DFT results

Ba3AgTa2O9 (C2/m) / r2SCAN shifted to the HSE06 gap / refractive index at 589 nm (at 32° from c): 2.72 / refractive index at 589 nm (along b): 2.85 / refractive index at 589 nm (at 34° from a): 3.21
La21Cr8Sn7C12 (R3m) / DFT-r2SCAN / electrons per atom (filled shells, Sn 5s): 1.4 / band centre from the Fermi level (filled shells, Sn 5s): -6.72 eV / electrons per atom (filled shells, Sn 5p): 3.2 / band centre from the Fermi level (filled shells, Sn 5p): -1.28 eV / electrons per atom (filled shells, C 2p): 3.2 / band centre from the Fermi level (filled shells, C 2p): -2.88 eV